compound & symmetry & functional & result \\
\hline
tetragonal AgIr$_{3}$La$_{2}$As$_{4}$ & P-4m2 & r²SCAN & minimum iridium–arsenic bond distance d$_{min}$ 2.46 Å; minimum silver–arsenic bond distance d$_{min}$ 2.62 Å; minimum lanthanum–arsenic bond distance d$_{min}$ 3.28 Å \\
tetragonal Cu$_{3}$PtBa$_{2}$Sb$_{4}$ & P-4m2 & r²SCAN & minimum copper–antimony bond distance d$_{min}$ 2.67 Å; minimum platinum–antimony bond distance d$_{min}$ 2.71 Å; minimum barium–platinum bond distance d$_{min}$ 3.50 Å \\
tetragonal Ca$_{2}$Sr & P4/nmm & r²SCAN & shortest Ca–Ca bond length 3.89 Å; shortest Sr–Sr bond length 4.08 Å \\
cubic PtCa$_{2}$ & Fm-3m & r²SCAN & minimum calcium–platinum bond distance d$_{min}$ 3.00 Å \\
orthorhombic YSrSi$_{2}$ & Amm2 & r²SCAN & shortest Si–Si bond length 2.47 Å; minimum yttrium–silicon bond distance d$_{min}$ 3.04 Å; minimum strontium–silicon bond distance d$_{min}$ 3.13 Å \\
monoclinic Co$_{2}$GeP & P2$_{1}$/c & r²SCAN & minimum cobalt–phosphorus bond distance d$_{min}$ 2.17 Å; minimum cobalt–germanium bond distance d$_{min}$ 2.31 Å \\
triclinic RuHg$_{2}$KCl$_{8}$ & P-1 & r2SCAN+rVV10 & minimum ruthenium–chlorine bond distance d$_{min}$ 2.34 Å; minimum mercury–chlorine bond distance d$_{min}$ 2.56 Å; minimum potassium–chlorine bond distance d$_{min}$ 3.07 Å \\
monoclinic HfAuTlTe$_{3}$ & P2$_{1}$/m & r2SCAN+rVV10 & minimum gold–tellurium bond distance d$_{min}$ 2.71 Å; minimum hafnium–tellurium bond distance d$_{min}$ 2.82 Å; minimum thallium–tellurium bond distance d$_{min}$ 3.39 Å \\
orthorhombic RuSc$_{2}$BiO$_{8}$ & Cmmm & r²SCAN & minimum ruthenium–oxygen bond distance d$_{min}$ 1.88 Å; minimum scandium–oxygen bond distance d$_{min}$ 2.05 Å; minimum bismuth–oxygen bond distance d$_{min}$ 2.09 Å \\
tetragonal ordered Mg$_{2.5}$Zn$_{0.5}$Ag$_{2}$ & P4/mmm & r²SCAN & minimum magnesium–zinc bond distance d$_{min}$ 2.84 Å; minimum magnesium–silver bond distance d$_{min}$ 2.85 Å \\
AsTe3 & Cmmm & r2SCAN+rVV10 & minimum arsenic–tellurium bond distance d$_{min}$ 2.94 Å \\
tetragonal AgLa$_{2}$Sb & P4/mmm & r2SCAN+rVV10 & minimum lanthanum–silver bond distance d$_{min}$ 3.35 Å; minimum lanthanum–antimony bond distance d$_{min}$ 3.35 Å \\